Calculated properties

| Crystal | Symmetry | Functional | Magnetic moment [μB per atom] |
|---|---|---|---|
| kagome LuMn6Sn6 | P6/mmm | PBE | 1.0 |